DFT results

* LiCoAs [P4/nmm], (001) surface plane, 18.2 Å thin film: PBEsol mean distance to the nearest neighbour 2.433 Å, shortest distance between two atoms 2.316 Å
* ordered Ta₀.₅Nb₀.₅C [R3̄m], (112̄0) surface plane, 9.4 Å thin film: LDA mean distance to the nearest neighbour 2.138 Å, distance between the film's outermost nuclei 7.806 Å, shortest distance between two atoms 2.059 Å
* 1T-hafnium disulphide, sheet, N = 4 layers: PBE+D3(BJ) mean distance to the nearest neighbour 2.537 Å, height between the outermost atoms 20.19 Å, mean spacing of the layers 5.761 Å
* rutile chromium dioxide [P4₂/mnm], (100) surface plane, 4.4 Å thin film: PBEsol mean distance to the nearest neighbour 1.780 Å, distance between the film's outermost nuclei 3.867 Å, shortest distance between two atoms 1.775 Å
* chalcopyrite copper indium sulfide [I4̄2d], (110) surface plane, 9.9 Å thin film: PBE mean distance to the nearest neighbour 2.331 Å, distance between the film's outermost nuclei 8.328 Å, shortest distance between two atoms 2.222 Å
* lithium indium oxide [R3̄m], (112̄0) surface plane, 6.4 Å thin film: PBEsol mean distance to the nearest neighbour 1.993 Å, distance between the film's outermost nuclei 4.639 Å, shortest distance between two atoms 1.897 Å
* Mg₂ZnPd [Fm3̄m], (110) surface plane, 11.4 Å thin film: PBE mean distance to the nearest neighbour 2.743 Å, distance between the film's outermost nuclei 9.370 Å, shortest distance between two atoms 2.647 Å
* Mg₃Au [P6₃/mmc], (0001) surface plane, 4.3 Å thin film: PBE mean distance to the nearest neighbour 2.769 Å, distance between the film's outermost nuclei 2.818 Å, shortest distance between two atoms 2.721 Å
* ordered Ga₀.₅Al₀.₅N [Pmn2₁], (100) surface plane, 9.5 Å thin film: PBE mean distance to the nearest neighbour 1.872 Å, distance between the film's outermost nuclei 8.034 Å, shortest distance between two atoms 1.796 Å
* beta-HgS [F-43m], (110) surface, 6.2 Å film: PBEsol mean distance to the nearest neighbour 2.490 Å, distance between the film's outermost nuclei 4.458 Å, shortest distance between two atoms 2.464 Å
* OsPt₄ [R3̄m], (101̄1) surface plane, 7.1 Å thin film: PBEsol mean distance to the nearest neighbour 2.628 Å, distance between the film's outermost nuclei 6.883 Å, shortest distance between two atoms 2.596 Å
* Nb₂S₅ [Pmmn], sheet, N = 2 layers: r2SCAN+D3(BJ) mean distance to the nearest neighbour 2.257 Å, height between the outermost atoms 11.43 Å, mean spacing of the layers 5.949 Å